At the DFT-r2SCAN level, a Ga vacancy near the GaN(0001)/Al2O3 interface (Ga-face GaN(0001)/Al2O3, interface no. 1, 3.4 Å on the GaN side) (remark: one site in one model; a metastable level in HSE06; the same calculation in HSE06 missed its lab check) shows a transition level above valence band of GaN (0/-1) of 1.07 eV, a transition level above valence band of GaN (-1/-2) of 1.34 eV and a transition level above valence band of GaN (-2/-3) of 1.18 eV. According to TASK, (V_N + O) near the interface of polar-oriented GaN with overlying Si3N4 (Ga-face GaN(0001)/Si3N4, interface no. 1, 1.4 Å on the GaN side) (remark: one site in one model; one charge is only metastable; the same calculation in HSE06 missed its lab check) has a transition level above valence band of GaN (+1/-1) of 3.47 eV. At the TASK level, a complex of one oxygen vacancy and 2 hydrogen atoms near the interface of SiO2 on the polar surfaces of GaN (depth 1.4 Å in a-SiO2 from interface 2 with the N face (000-1) of GaN) (remark: one site in one model; a metastable level in HSE06; the passivant doesn't stay bonded at the defect; the defect moves or rebonds away from this site; includes a wider rearrangement of the stack; the same calculation in HSE06 missed its lab check) shows a transition level above valence band of GaN (+3/+2) of 0.66 eV.